Calculated properties

compound & symmetry & system & method & remark & work function Φ [eV] & expt. \\
\hline
AuBi & Fm-3m & (110) surface, 18.6 Å film & r2SCAN+SOC & - & 4.46 & - \\
tetragonal Zn$_4$IrY$_5$ (110) & P4/mmm & 9.9 Å film & r2SCAN+SOC & - & 3.48 & - \\
tetragonal NiRu$_3$Y$_4$ (100) & I4/mmm & 9.5 Å film & HSE06 & - & 3.44 & - \\
trigonal Al$_3$NiPt (11-20) & P3m1 & 8.2 Å film & PBEsol & - & 4.80 & - \\
cubic IrAgCs$_2$Cl$_6$ (110) & Fm-3m & 10.7 Å film & optB88-vdW & - & 5.45 & - \\
Ag8In3 & C2/m & (110) surface, 7.4 Å film & LDA & - & 4.59 & - \\
rhombohedral TlCaTeI & R3m & two-dimensional crystal, 3 layers & LDA & doubtful & 5.86 & - \\
rhombohedral ZnCuBa$_2$ (11-20) & R3m & 6.7 Å film & HSE06 & - & 2.43 & - \\
tetragonal IrMnSrP$_2$ (100) & I-4m2 & 7.9 Å film & r²SCAN & - & 3.89 & - \\
Ga$_4$Ir$_2$Sc$_3$ & - & thin (001)-oriented layer, about 14 Å thick (on the ordered crystal's own axes), with Zn for the outermost Ga & r²SCAN & - & 3.91 & - \\
NbNi4P2 & P42/mnm & (001) surface, 7.0 Å film & PBEsol & - & 4.80 & - \\
orthorhombic MoTa$_2$Ti (010) & Immm & 6.9 Å film & r2SCAN+SOC & - & 4.77 & - \\
cubic LuB$_{12}$ (001) & Fm-3m & 7.4 Å film & r²SCAN & - & 5.32 & LuB12 (phase not stated): work function = 4.3 eV (compact sample, effective value at 1900 K, thermionic emission) \\
Sc5CoGa4 & P4/mmm & (110) surface, 4.5 Å film & PBEsol & - & 3.48 & - \\
BaScAu & P4/nmm & (100) surface, 12.0 Å film & HSE06 & - & 2.51 & - \\
Rh3Cu7 & C2/m & (110) surface, 3.5 Å film & PBEsol & - & 4.90 & - \\
Tl$_3$Sr & - & thin (111)-oriented layer, about 8 Å thick, with La for the outermost Sr & PBEsol & - & 3.53 & - \\
monoclinic Au$_5$Ta (110) & C2/m & 8.3 Å film & r²SCAN & - & 4.98 & - \\
BaAg2Sn2 & I4/mmm & (100) surface, 4.8 Å film & HSE06 & - & 3.58 & - \\
rhombohedral Cu$_3$Ag (11-20) & R-3m & 4.0 Å film & r²SCAN & - & 4.29 & - \\
GaZr$_4$Si & - & thin (101)-oriented layer, about 8 Å thick (on the ordered crystal's own axes), with Cd for the outermost Ga & optPBE-vdW & - & 3.84 & - \\
tetragonal CeSbTe (101) & P4/nmm & 7.8 Å film & PBEsol+SOC & - & 4.42 & - \\
tetragonal Ag$_4$LaMg$_5$ (101) & P4/mmm & 9.7 Å film & HSE06 & - & 3.52 & - \\
HfNiGe & Pnma & (010) surface, 9.6 Å film & HSE12s & - & 4.38 & - \\